{"formula": "TiF3⁺ + Cl + 2e⁻ channel in electron ionization of gaseous TiF3Cl", "xc": "r2SCAN-D4//ωB97X-D3(BJ)", "remark": "not checked against measurements", "thermochemical threshold energy at 0 K [eV]": 13.43}
{"formula": "free-standing (001) slab of monoclinic (P21/c) ZrO2 with 6 cation layers", "case": "2 substitutional (NH)_O per 27 Å² of each surface", "xc": "one-shot HSE06 on r2SCAN+rVV10 orbitals and geometries", "remark": "not checked against measurements; sensitive to the arrangement of H; the k-mesh can miss a band edge", "ionisation energy (mean of both faces) [eV]": 6.13, "electron affinity (mean of both faces) [eV]": 1.65, "theoretical band gap (counting any surface states) [eV]": 4.48}
{"formula": "gas-phase fragmentation of the HfCl2(NH2)⁻ anion to Cl⁻ and neutral HfCl(NH2)", "xc": "ωB97M-V//ωB97X-D3(BJ)", "remark": "not checked against measurements; the spin-orbit correction may lower a closed shell slightly too much", "dissociation energy at 0 K [eV]": 2.49}
{"formula": "the second transition state in the aqueous cleavage of the Si-Si bond of Si(SiH3)(OH)2-SiH3 (a cluster model of silicon) by two HF", "case": "3 further explicit waters, etchant at 1 mol/L, its parts already together, associative path; at this point: Si-Si breaks and 3 H transfers", "xc": "ωB97M-V/SMD//B3LYP-D4", "Si-Si Wiberg bond order (bond to the leaving group)": 0.07, "intrinsic atomic orbital charge on the central Si [e]": 1.56, "intrinsic atomic orbital charge on the leaving Si [e]": -0.28}
{"formula": "α-cristobalite SiO2 (101) with silanol number α_OH = 4.9 nm⁻² (single silanols)", "case": "C atom (in C13H17HfO4; bonded to H, 2 C and Hf; C-C 1.48 to 1.54 Å, C-Hf 2.29 Å) of the adsorbed product of the step O-Hf(MeCp)2(OMe)* + O3 → O-Hf(MeCp)(OMe)(MeCpO3)* (earlier: Hf(MeCp)2Me(OMe) binds at O-H and loses Me as CH4), θ = 0.61 nm⁻²", "xc": "r2SCAN ΔSCF on r2SCAN+rVV10 geometries", "remark": "not checked against measurements; the product may have lower forms", "core-level C 1s binding-energy shift (relative to C bonded to H, 2 C and Hf in gaseous Hf(MeCp)2Me(OMe), 1.42, 1.42 and 2.50 Å from its heavy neighbours) [eV]": -0.56, "initial-state part of the C 1s shift (relative to C bonded to H, 2 C and Hf in gaseous Hf(MeCp)2Me(OMe), 1.42, 1.42 and 2.50 Å from its heavy neighbours) [eV]": 0.07, "final-state (screening) part of the C 1s shift (relative to C bonded to H, 2 C and Hf in gaseous Hf(MeCp)2Me(OMe), 1.42, 1.42 and 2.50 Å from its heavy neighbours) [eV]": -0.63}
{"formula": "a shorted capacitor of wurtzite Ga0.67Sc0.33N (0001) between Ti-ended TiN(111) electrodes", "case": "8 cation planes thick, ordered alloy with zigzag chains of the rarer cation, rock-salt TiN strained to fit the film, single domain", "xc": "LDA on r2SCAN+rVV10 geometries", "remark": "the same calculation in HSE06 missed its lab check; an interface reacted", "electron barrier (interface that the polarization points away from) [eV]": 1.18, "electron barrier (interface that the polarization points toward) [eV]": 0.51, "hole barrier (interface that the polarization points away from) [eV]": 1.87, "hole barrier (interface that the polarization points toward) [eV]": 2.54}
{"formula": "A-lanthana", "case": "hydrogen–hydrogen defect pair (H_i–H_i), lowest formation energy configuration for each q", "xc": "DD-r2SCAN", "remark": "not checked against measurements", "lowest principal value of the elastic dipole (positive if it expands the crystal) (charge 0) [eV]": 0.9, "middle principal value of the elastic dipole (positive if it expands the crystal) (charge 0) [eV]": 3.0, "highest principal value of the elastic dipole (positive if it expands the crystal) (charge 0) [eV]": 3.6}
{"formula": "nitrogen incorporated in place of oxygen in an amorphous In-Zn-O network (In-to-Zn ratio of 1 to 3)", "case": "charge -1, as a nitride ion, with N bonded to Zn at 1.92 Å, Zn at 1.94 Å, Zn at 1.94 Å, In at 2.13 Å", "xc": "r2SCAN", "remark": "a learned potential made the glass", "highest harmonic wavenumber of the defect's atoms, with the host held [cm-1]": 601, "Bader charge of that N [e]": -1.50}
{"formula": "amorphous hydrogenated silicon nitride (SiN:H) with 20 atomic percent hydrogen (simulation cell Si44N62H26)", "case": "reaction Si-H + NH3 → Si-NH2 + H2 of one molecule with one Si-H bond, one bond (r = 1.48 Å) selected for low E_TS, attacked Si with r(Si–H) = 1.48 Å and r(Si–N) = 1.72/1.73/1.75 Å, leaving H CN = 1 (Si)", "xc": "r2SCAN+rVV10", "remark": "the glass is a bond-switching model", "zero-point correction to the energy of the molecule beside the bond before it reacts (relative to the free gas and the empty glass) [eV]": 0.14, "zero-point correction to the reaction energy (from the free gas and the empty glass, with the by-product removed to the gas) [eV]": -0.18}
{"formula": "amorphous In-Zn oxide (In:Zn = 1:5)", "case": "O atom (bonded to 1 In and 3 Zn; to 1 In and 2 Zn without the defect; 3.61 Å from the defect) at interstitial H (charge -1; as a hydroxyl; nearest metals Zn at 2.4 Å, Zn at 2.5 Å, In at 2.6 Å, Zn at 2.7 Å and In at 2.9 Å)", "xc": "r2SCAN", "remark": "not checked against measurements; a learned potential made the glass; it may ionize in a larger cell; metals trap two of the electrons, and in HSE06 such forms are almost never as stable as charge +1; without the cell's charged background, about 0.2 eV higher per unit of positive charge; with the core hole its sign may differ", "initial-state O 1s binding-energy shift (relative to its element's mean in the defect-free film) [eV]": -0.63, "initial-state O 1s binding-energy shift (relative to the same atom without the defect) [eV]": 0.12}
{"formula": "clean α-Al2O3(0001) with an adsorbed O atom", "case": "θ = 0.73 nm⁻²", "xc": "r2SCAN+rVV10", "net Bader charge on the adsorbate [e]": -0.70, "vacuum level shift on adsorption [eV]": 0.13, "magnitude of the adsorbate's Hirshfeld spin moment [μB]": 0.00}
{"formula": "4H-silicon carbide", "sg": "P6_3mc", "case": "technetium-on-silicon substitution (Tc_Si), at the h site of Si, total magnetic moment 1 μ_B for q = 0 and 0 μ_B for q = -1", "xc": "HSE06", "remark": "such values missed their lab check", "emission width at 0 K (electron capture at charge 0) [eV]": 0.32, "emission width at 0 K (hole capture at charge -1) [eV]": 0.33}
{"formula": "metathesis reaction SiF4 + AlCl3 → SiClF3 + AlCl2F in the gas phase", "xc": "ωB97M-V//ωB97X-D3(BJ)", "remark": "not checked against measurements", "reaction enthalpy at 298 K [kJ/mol]": 29.7, "Gibbs energy of reaction at 100 °C and 1 bar [kJ/mol]": 21.7, "Gibbs energy of reaction at 200 °C and 1 bar [kJ/mol]": 19.5, "Gibbs energy of reaction at 300 °C and 1 bar [kJ/mol]": 17.2, "Gibbs energy of reaction at 400 °C and 1 bar [kJ/mol]": 15.0}
{"formula": "wurtzite AlN co-doped with Ca (25% of cation sites) and Ge (25% of cation sites)", "case": "0 GPa, Al24Ca12Ge12N48 quasirandom supercell, single configuration", "xc": "PBEsol", "static permittivity perpendicular to c (at fixed strain)": 10.87, "static permittivity along c (at fixed strain)": 12.12}
{"formula": "bare, unpassivated NiSi(010) (space group No. 62, Pnma setting, b shortest)", "case": "C atom (in C6H18N3Si; bonded to 3 H and N; one of 6 alike) of reacted SiH(NMe2)3 (split into C6H18N3Si (on Si) and H (on Ni)), θ = 0.89 nm⁻²", "xc": "r2SCAN on r2SCAN+rVV10 geometries", "remark": "the thin slab distorts; the surface is metastable, as it has a lower form; other products may be lower", "Bader charge of C (ground state) [e]": 0.30, "range of the initial-state C 1s shifts over the like atoms (highest less lowest) [eV]": 0.68}
{"formula": "reaction H2O* + O* → 2 OH* on Mo(110) precovered with 10.7 O per nm²", "case": "in-plane cell area 1.12 nm²", "xc": "harmonic transition-state theory on r2SCAN+rVV10//rev-vdW-DF2", "remark": "the same calculation in rev-vdW-DF2 missed its lab check on clean surfaces' barriers; the layer has a lower arrangement that the search missed", "log10 of the backward rate constant in s⁻¹ (300 °C, per site at unit coverages)": 5.2}